Computed values

According to DFT-PBEsol, Ga$_2$Al$_3$P$_2$As$_3$ in Cm (remark: doubtful) has an electron effective mass m* of 0.33 mₑ.
According to GLLB-SC, CsPbCl3 in Pm-3m (on the lattice of CsPbBr3) has an electron effective mass m* of 0.38 mₑ.
At the TASK level, YMg$_2$AsO$_6$ in R3 shows an electron effective mass m* of 1.42 mₑ.
According to DFT-HSE06, α-rhombohedral B (-0.8% uniaxial strain along [11-20]) (remark: doubtful: two programs disagree under PBEsol) has an electron effective mass m* of 1.18 mₑ. Experiment gives unstrained B (β-rhombohedral, R-3m) an electron mass of 4.5 m_e.
At the DFT-r2SCAN level, M-type TaLuO$_4$ (+1% biaxial strain in the (001) plane) (remark: doubtful) shows an electron effective mass m* of 1.52 mₑ.
At the v2-sregTM level, NaO$_2$Br in C2/c (on the lattice of NaO2Cl) shows an electron effective mass m* of 0.71 mₑ.
At the v2-sregTM level, TiZrO4 in C2/m (+1.5% uniaxial strain along [001]) (remark: doubtful) shows an electron effective mass m* of 3.54 mₑ.
According to r2SCAN+D3(BJ), HP1-SiS$_2$ (+1.2% shear strain between [010] and [100]) has an electron effective mass m* of 0.56 mₑ.
At the DFT (LDA) level, Kr in P6$_3$/mmc (at 1.5 GPa) shows an electron effective mass m* of 0.36 mₑ. In the lab, Kr (solid, Fm-3m) at ambient pressure shows an electron mass of 0.5 m_e (from Wannier series of methyl iodide impurity, impurity absorption spectra).
According to DFT-r2SCAN, K2InYI6 in R3 has an electron effective mass m* of 0.79 mₑ.
According to DFT-PBEsol, CaSr$_2$Se$_3$ in Cmcm (+3.38% shear strain between [001] and [010]) (remark: doubtful) has an electron effective mass m* of 0.50 mₑ.
According to DFT-PBEsol, Mg$_2$SiS$_4$ in P$\bar{3}$m1 (+1% uniaxial strain along [11-20]) has an electron effective mass m* of 0.32 mₑ.
At the GAM level, TlAg$_2$KSe$_2$ in P$\bar{3}$m1 (remark: doubtful: the gap is so narrow that the bands may be inverted) shows an electron effective mass m* of 0.05 mₑ.
At the mBJ level, TlKC$_2$O$_6$ in R$\bar{3}$ (remark: doubtful) shows an electron effective mass m* of 1.25 mₑ.
According to GLLB-SC, PbZn3SSe3 in Pmm2 (+0.5% uniaxial strain along [010]) has an electron effective mass m* of 0.30 mₑ.
According to GFN1-xTB (tight binding), ordered Sn$_{0.2}$Si$_{0.8}$C in Cm has an electron effective mass m* of 0.43 mₑ.